According to r²SCAN, KBa2SrCrTiRu2O12 (R3m) has a magnetic moment per atom of 0.00 μB per atom.
At the r²SCAN level, Ti₂Pt₃ (Cmcm) shows a magnetic moment per atom of 0.00 μB per atom.
According to r²SCAN, Zn₃AlCrN₄ (P3m1) (remark: the magnetic order is undecided) has a magnetic moment per atom of 0.33 μB per atom.
At the r²SCAN level, YPt₆In₂ (R3m) shows a magnetic moment per atom of 0.00 μB per atom.
At the r²SCAN level, W₂FeAl₂Si₄ (I4/mmm) shows a magnetic moment per atom of 0.00 μB per atom.
According to r2SCAN+rVV10, Mn3Se2S (R-3m) has a magnetic moment per atom of 0.00 μB per atom.
At the r2SCAN+rVV10 level, SnMoSe₅ (P3) shows a magnetic moment per atom of 0.00 μB per atom.
At the r²SCAN level, YZnGaO₄ (C2/c) shows a magnetic moment per atom of 0.00 μB per atom.
At the r²SCAN level, Sr₂FeAuS₄ (Pccm) shows a magnetic moment per atom of 0.00 μB per atom.
According to r2SCAN+rVV10, Co₂Au₂Se₅ (Pm) (remark: the magnetic order is undecided) has a magnetic moment per atom of 0.18 μB per atom.
According to r2SCAN+rVV10, LiZn₃Sc₂S₆ (P3m1) has a magnetic moment per atom of 0.00 μB per atom.
According to r²SCAN, La6Gd2O11 (P-3m1) has a magnetic moment per atom of 0.00 μB per atom.